First-principles data

crystal, space group, system, theory, remark, Fermi-contact hyperfine coupling a for silicon-29 [MHz], b(²⁹Si) (A∥ = a + 2b) [MHz]
4H-SiC, -, "Vac_Si, 4H polytype, charge -1, spin 3/2, on the hexagonal site of Si, about C3v symmetry, nucleus: Si with 4 C at 1.88 to 1.89 Å, 4.74 Å from the atom with the most spin, mean of 3 alike", DD-PBE0 on HSE06 geometries, the isotropic part lacks core polarization, 0.56, -0.06
c-Si, -, "Vac_Si, charge -1, spin 1/2, about C2v symmetry, nucleus: Si with 3 Si at 2.35 to 2.40 Å, with the most spin, mean of 2 alike", PBEsol on HSE06 geometries, not the lowest state that a search found; the ground state is unsure; the isotropic part lacks core polarization, -304, -17.7
β-Si3N4, -, "Fe_i, charge -2, spin 1, about Cs symmetry, nucleus: Si with 4 N at 1.80 to 1.82 Å and 1 Fe at 2.42 Å, 2.42 Å from the atom with the most spin", DFT-HSE06, the isotropic part lacks core polarization, 52.1, 2.81
alpha-quartz SiO2, P3221, "As on Si's site next to a vacancy of O, charge 0, spin 1/2, about C1 symmetry, nucleus: Si with 3 O at 1.62 to 1.63 Å, with the most spin", DFT-HSE06, the isotropic part lacks core polarization, -1004, -48.7